First-principles data

Formula & Symmetry & Functional & Atomic volume [A^3/atom] \\
\hline
tetragonal Ag12InSn2 & I4/m & PET-OMat-S (machine-learned potential) & 19.0 \\
SiSbTe3 & R-3 & SevenNet-l3i5+D3(BJ) (machine-learned potential) & 30.7 \\
Y2ScIrGa3Ge2 & Amm2 & HSE06 & 18.8 \\
tetragonal Al5CoCu2Ni2 & P4mm & r2SCAN & 12.1 \\
Ta2TiNi3Al18 & C2 & r2SCAN & 14.9 \\
orthorhombic HgMg2Se2Te & Cmc21 & r2SCAN & 29.4 \\
tetragonal AgInPd5Sb & I4mm & PBEsol & 16.3 \\
tetragonal FeMnSi2Y & I-4m2 & PET-OMat-S (machine-learned potential) & 15.3 \\